First-principles data

Crystal; Space group; System; Method; net magnetization [μB/atom]; measured
CrTaO4; I41md; -; vdW-DF-C09; 0.50; -
monoclinic Ag₂NiV₂F₁₄; C2/m, monoclinic; -; DFT-r2SCAN; 0.21; -
orthorhombic CuCoPtNi; Pmmm, orthorhombic; -; rev-vdW-DF2; 0.66; -
orthorhombic Rb₂CuCl₄; Cmce, orthorhombic; biaxially strained by +2% in the (001) plane; DFT-PBEsol; 0.14; -
rhombohedral AgCrTe₂; R3m, rhombohedral; -; LDA (VWN); 0.76; -
Mo2PTe2; R-3m; -; DFT (LDA); 0.00; -
rhombohedral TiGaCl₆; R3, rhombohedral; -; rVV10; 0.12; -
monoclinic TiV₂NbO₈; C2/m, monoclinic; -; DFT-r2SCAN; 0.25; -
orthorhombic SrInVO₄; Pnma, orthorhombic; -; DFT-r2SCAN; 0.29; -
trigonal InVCSn; P3m1, trigonal; -; DFT-r2SCAN; 0.44; -
Mg2Mn3AlSe8; R-3m; +2% biaxial strain in the (11-20) plane, other dimensions held; DFT-PBEsol; 0.85; -
Pt3Fe; Pm-3m; on the lattice of Ni3Fe; RPBE; 0.89; unstrained Pt3Fe (disordered, Fm-3m): saturation moment per atom 1 μB (disordered by plastic deformation, 24.9 at.% Fe)
antiperovskite Gd₃AlC; -; biaxially strained by +0.5% in the (001) plane; revPBE; 4.27; -
monoclinic NbWV₂O₈; P2/m, monoclinic; +2% uniaxial strain parallel to [100]; revPBE; 0.34; -
orthorhombic Fe₂Co₂PtNi; Amm2, orthorhombic; biaxially strained by +2.4% in the (010) plane; DFT-PBEsol; 1.60; -
antiperovskite Mn3ZnC; Pm-3m; spins ferromagnetic; PW91; 1.37; Mn3ZnC (cubic perovskite, Pm-3m): saturation moment per atom 0.942 μB (ferromagnetic cubic phase, extrapolated from 231 K)